Simulation summary

Ba3AgF7 [Cmcm] by r²SCAN with spin–orbit coupling → valence-band spin splitting Δ_v 0.00 meV, linear-in-k valence-band spin-splitting parameter 0.00 eV Å, energy separation of the spin-split conduction bands 0.00 meV, linear spin-splitting coefficient of the conduction band 0.00 eV Å
BiAsSe3 [P21/m] by r²SCAN with spin–orbit coupling → valence-band spin splitting Δ_v 0.00 meV, linear-in-k valence-band spin-splitting parameter 0.00 eV Å, energy separation of the spin-split conduction bands 0.00 meV, linear spin-splitting coefficient of the conduction band 0.00 eV Å
Li5NBr2 [Immm, No. 71] by r²SCAN with spin–orbit coupling → valence-band spin splitting Δ_v 0.00 meV, linear-in-k valence-band spin-splitting parameter 0.00 eV Å, energy separation of the spin-split conduction bands 0.00 meV, linear spin-splitting coefficient of the conduction band 0.00 eV Å
Tl2ScInO6 [R3] by r²SCAN with spin–orbit coupling → valence-band spin splitting Δ_v 30 meV, energy separation of the spin-split conduction bands 0.00 meV, linear spin-splitting coefficient of the conduction band 0.06 eV Å
Cs2Rb3NaCl6 [C2/m, No. 12] by r²SCAN with spin–orbit coupling → valence-band spin splitting Δ_v 0.00 meV, linear-in-k valence-band spin-splitting parameter 0.00 eV Å, energy separation of the spin-split conduction bands 0.00 meV, linear spin-splitting coefficient of the conduction band 0.00 eV Å
AcI2F [R3m] by r²SCAN with spin–orbit coupling → valence-band spin splitting Δ_v 0.00 meV, energy separation of the spin-split conduction bands 0.00 meV
NaLuTe2 [R-3m, No. 166] by r²SCAN with spin–orbit coupling → valence-band spin splitting Δ_v 0.00 meV, linear-in-k valence-band spin-splitting parameter 0.00 eV Å, energy separation of the spin-split conduction bands 0.00 meV, linear spin-splitting coefficient of the conduction band 0.00 eV Å
Na2AgCuF8 [P-1] by r²SCAN with spin–orbit coupling → valence-band spin splitting Δ_v 0.00 meV, linear-in-k valence-band spin-splitting parameter 0.00 eV Å, energy separation of the spin-split conduction bands 0.00 meV, linear spin-splitting coefficient of the conduction band 0.00 eV Å
CaGa2O4 [Fd-3m, No. 227] by r²SCAN with spin–orbit coupling → valence-band spin splitting Δ_v 0.00 meV, linear-in-k valence-band spin-splitting parameter 0.00 eV Å, energy separation of the spin-split conduction bands 0.00 meV, linear spin-splitting coefficient of the conduction band 0.00 eV Å
Hg3AsS4Cl [P63mc, No. 186] by r²SCAN with spin–orbit coupling → valence-band spin splitting Δ_v 7 meV, energy separation of the spin-split conduction bands 3 meV
CaSnSi4O10 [P4/ncc, No. 130] by r²SCAN with spin–orbit coupling → valence-band spin splitting Δ_v 0.00 meV, linear-in-k valence-band spin-splitting parameter 0.00 eV Å, energy separation of the spin-split conduction bands 0.00 meV, linear spin-splitting coefficient of the conduction band 0.00 eV Å
Ba4B2ON4 [Cmce] by r²SCAN with spin–orbit coupling → valence-band spin splitting Δ_v 0.00 meV, linear-in-k valence-band spin-splitting parameter 0.00 eV Å, energy separation of the spin-split conduction bands 0.00 meV, linear spin-splitting coefficient of the conduction band 0.00 eV Å